Simulation summary

Formula & Space group & Theory & V/N [Å³ per atom] \\
\hline
Zn3Si7P6 & I-43m & r2SCAN & 19.3 \\
BaLaInSiO6 & F-43m & r2SCAN & 12.2 \\
La2MgO4 & P4/nmm & HSE06 & 14.2 \\
Ni3Pt7B & Amm2 & r2SCAN & 13.4 \\
Sc3B5Sb & P-6m2 & r2SCAN & 12.9 \\
Cs2Pb2Se3 & P213 & r2SCAN+rVV10 & 36.4 \\
HfTa2O3(PO4)2F2 & Pc & r2SCAN+rVV10 & 14.7 \\
Er6NiI10 & P-1 & r2SCAN+rVV10 & 35.4 \\
Ag7CmNbV7O8F32 & P1 & r2SCAN & 13.2 \\
La2NbVO6 & P21/c & r2SCAN & 12.9 \\
Cu3AsSe4 & I-42m & r2SCAN & 21.4 \\
Cs2CuSc3Se6 & P321 & r2SCAN+rVV10 & 28.7 \\
Ca3GeSe3S & R3m & r2SCAN+rVV10 & 24.8 \\
TbPdIn & P-62m & r2SCAN & 21.8 \\
CaHo4N4 & P2/m & r2SCAN & 16.4 \\
Fe2SnSe5 & P21/c & r2SCAN+rVV10 & 19.1 \\
Ca16YCu31O64 & P-1 & r2SCAN+U & 11.1 \\
Mo4CrAs4 & I4/m & PBEsol & 16.1 \\
SrBiNiTaO6 & R3 & HSE06 & 12.8 \\
ZrIr3B4 & P63/m & r2SCAN & 11.0 \\
CsSc9In8Hf3Se24 & R-3m & r2SCAN+rVV10 & 27.6 \\
Nb2GaSi3 & C2 & r2SCAN & 15.0 \\
TiCoSb & Pnma & r2SCAN & 16.3 \\
Pt4Al3Ge4 & R-3m & r2SCAN & 17.0 \\
Ba23Sr6CuO30 & P1 & PBE0 & 20.1 \\
spinel Li2MgTi3O8 & - & r2SCAN & 10.5 \\
CsTaW3O12 & P213 & PBEsol & 16.2 \\
Ca3Pd2C12 & P6/mmm & r2SCAN & 12.3 \\
NiCu47Ge6 & Pm & PBEsol & 11.7 \\
V5Te6 & C2/m & r2SCAN+rVV10 & 24.1 \\
Sr5NiCu4 & Cmcm & r2SCAN & 27.8 \\
KCu3Co4Mn2O12 & P321 & r2SCAN+U & 11.5 \\